tetragonal Co₂PtPd (P4/mmm) was studied in r²SCAN, where its density of states within about 0.2 eV of the Fermi level equals 0.785 states/eV per atom, its spin polarisation near the Fermi level equals -63.63 % and its largest spin moment on one atom equals 2.162 μB.
Within r2SCAN+SOC, the tetragonal CaMgY₂(110) surface (P4/mmm) (7.9 Å thick layer) is found to have a density of states within about 0.2 eV of the Fermi level of 1.293 states/eV per atom.
The point defect Cr_Pt (site 2 of 2) in tetragonal FePt₃ (P4/mmm) (1 out of 24) was studied in PBEsol (remark: doubtful: the run may have ended in a false, metastable or unconverged electronic or spin state), where its substitution energy equals 0.24 eV.
The point defect S_Te (site 1 of 3) in a sheet of WMoSeTe₃ (1 out of 18) was studied in r²SCAN (remark: doubtful), where its ionization energy equals 5.16 eV.
the rhombohedral MnFe₃Ni(11-20) surface (R3m) (8.5 Å thick layer) was studied in MEAM (force field), where its surface energy equals 2.10 J/m2.
Within HSE06, the tetragonal Ta₃W₅(110) surface (P4/mmm) (6.8 Å thick layer) is found to have a density of states within about 0.2 eV of the Fermi level of 0.727 states/eV per atom.
Within rev-vdW-DF2, the point defect Hf_Ti× in hexagonal HfTiN₂ (P6₃/mmc) (supercell size: 32 atoms, reference: pure elements) (remark: doubtful: it includes the strain energy of another functional's geometry) is found to have a formation energy of -0.20 eV.
Within MS0, the point defect Ge_Sb in rhombohedral Y₈Sb₃Te₄S (R-3m) (1 out of 6) is found to have a density of states within about 0.4 eV of the Fermi level of 0.396 states/eV per atom.
The point defect V_W× (site 2 of 3) in monoclinic TaW₃Mo₃N₇ (Cm) (supercell size: 42 atoms, reference: pure elements) was studied in HSE06 (remark: doubtful: it includes the strain energy of another functional's geometry), where its formation energy equals -1.97 eV.
Within r2SCAN+rVV10, the point defect N_O (next to 1 Co) in orthorhombic Sr₄TiCoO₈ (Cmmm) (1 out of 16) is found to have a net spin moment of the cell of 3 μB and a largest spin moment on one atom of 0.887 μB.
The point defect Niᵢ× in rhombohedral SrIrNiZn (R3m) (supercell size: 32 atoms, reference: pure elements) was studied in MACE-MPA-0 (machine-learned potential), where its formation energy equals 1.16 eV.
A thin film exposing the (11-20) face of barium hexafluorotitanate (~7 Å thick) was studied in N12-SX, where its electron affinity equals 4.02 eV.
The point defect As_Si in hexagonal Co₃Si (P6₃/mmc) (1 out of 6) was studied in optB88-vdW (remark: doubtful: it includes the strain energy of another functional's geometry), where its substitution energy equals 1.14 eV.
Within HSE06, the (001) surface of YbCoO3 (Pnma) (10.0 Å film) (remark: 4f levels left out) is found to have a calculated smallest direct gap of 2.910 eV.
the orthorhombic SrAg₂GaSn(010) surface (Imm2) (9.0 Å thick layer) was studied in HSE06 (remark: doubtful: it includes the strain energy of another functional's geometry), where its surface energy equals 0.75 J/m2.
Within HSE06, tetragonal PbHg₃Se₄ (I-42m) is found to have a formation energy of -0.31 eV/atom.
The point defect Y_La in orthorhombic LaInOSe₂ (Aem2) (1 out of 8) was studied in rev-vdW-DF2 (remark: doubtful: it includes the strain energy of another functional's geometry), where its substitution energy equals 0.08 eV.
Within r2SCAN+SOC, the tetragonal Zr₄AuAs(101) surface (P4/mcc) (4.2 Å thick layer) is found to have a density of states within about 0.2 eV of the Fermi level of 1.060 states/eV per atom.
A neutral O vacancy (site 3 of 4) in CuZn2P2O8 (P-1) (26-atom cell) was studied in r²SCAN, where its largest shift of a host atom equals 0.317 Å.
The point defect F_C in tetragonal CrHfCN (P4/mmm) (1 out of 8) was studied in PBEsol (remark: doubtful: the result may have an error that comes from the set-up or the analysis), where its largest spin moment on one atom equals 2.275 μB.
Within PBEsol, the point defect Sn_Si (next to 4 Hf and 4 Si) in monoclinic hafnium disilicide (C2/c) (1 out of 20) is found to have a density of states within about 0.4 eV of the Fermi level of 0.269 states/eV per atom.
the tetragonal VPd₅Cu₄(110) surface (P4/mmm) (8.5 Å thick layer) was studied in r²SCAN, where its density of states within about 0.2 eV of the Fermi level equals 0.519 states/eV per atom, its spin polarisation near the Fermi level equals 29.10 % and its largest spin moment on one atom equals 2.147 μB.
Within r²SCAN, the tetragonal V₃Fe₂(110) surface (P4/mmm) (6.1 Å thick layer) (remark: doubtful) is found to have a work function of 4.60 eV.
Within WC, a neutral In vacancy in Li2InGaSe4 (I-4) (40-atom cell) (remark: doubtful) is found to have a calculated widest gap near the Fermi level of 0.658 eV.
Within PBEsol, the point defect Vac_O× (site 2 of 3) in monoclinic barium metavanadate (C2/m) (periodic cell with 27 atoms) is found to have a calculated widest gap near the Fermi level of 2.299 eV and a calculated gap between filled and empty levels of 0.058 eV.
Within r2SCAN-L, the point defect Cs_Ba in monoclinic BaW₂O₆ (C2/m) (1 out of 4) is found to have a calculated widest gap near the Fermi level of 1.549 eV and a calculated gap between filled and empty levels of 0.000 eV.
In substituting for Al (site 1 of 3) in Pd13Al9 (P-3m1) (1 in 18) was studied in r²SCAN, where its density of states within about 0.4 eV of the Fermi level equals 0.299 states/eV per atom.
monoclinic HfMn₂Ga₅ (C2/m) was studied in HSE06, where its density of states within about 0.4 eV of the Fermi level equals 0.268 states/eV per atom, its spin polarisation near the Fermi level equals -9.10 % and its largest spin moment on one atom equals 3.684 μB.
N substituting for O (site 2 of 7) in Li2Ti6O13 (C2/m) (3.85% N) was studied in PBEsol+U, where its net spin moment of the cell equals 1 μB and its largest spin moment on one atom equals 0.535 μB.
The point defect P_Ge (site 3 of 6) in triclinic Sn₂SiGe₃ (P1) (1 out of 12) was studied in LDA (remark: doubtful: it includes the strain energy of another functional's geometry), where its substitution energy equals 0.12 eV.
hexagonal MgYCu (P-62m) was studied in WC, where its density of states within about 0.4 eV of the Fermi level equals 0.857 states/eV per atom.
Within HSE06, the point defect Sn_Si in tetragonal MgLaPdSi₂ (I-4m2) (1 out of 10) is found to have a substitution energy of 0.38 eV.